We ran r2SCAN+rVV10 on NaAg2TcCl8 (space group P2/m) and found that its average volume per atom is 23.5 Å³/atom.
When Y8CAs3S3 (space group R-3m) is calculated with r2SCAN, the average volume per atom is 23.6 Å³/atom.
When hexagonal Al₆Ga₂Ir (space group P-62m) is calculated with r2SCAN, the average volume per atom is 16.4 Å³/atom.
We ran r2SCAN+rVV10 on monoclinic CrKP₂Se₇ (space group C2) and found that its average volume per atom is 27.0 Å³/atom.
When tetragonal AgCr₃Pd₁₂ (space group P4/mmm) is calculated with r2SCAN, the average volume per atom is 14.9 Å³/atom.
When La2NbIr3Ge4 (space group P-4m2) is calculated with r2SCAN, the average volume per atom is 19.4 Å³/atom.
We ran r2SCAN+rVV10 on monoclinic N₂SbTe₂ (space group C2/m) and found that its average volume per atom is 29.6 Å³/atom.
We ran r2SCAN+U+rVV10 on monoclinic HMoO₉S₂ (space group P2₁/c) and found that its average volume per atom is 11.9 Å³/atom.
When cubic AlTe₈V₄ (space group F-43m) is calculated with r2SCAN+rVV10, the average volume per atom is 26.3 Å³/atom.
We ran r2SCAN on orthorhombic Cr₂Ni₃Rh₃ (space group Pmmm) and found that its average volume per atom is 12.4 Å³/atom.
When C17H14FeO3 (space group P-1) is calculated with r2SCAN+rVV10, the average volume per atom is 9.5 Å³/atom.
We ran r2SCAN+rVV10 on monoclinic C₁₄H₁₆Ag₂F₆N₆O₈S₂ (space group C2/m) and found that its average volume per atom is 10.8 Å³/atom.